Calculated properties

With r²SCAN+U+rVV10, we obtain for the nickel molybdenum oxide NiMo2O7 [P-1] a formation enthalpy of -1.72 eV per atom.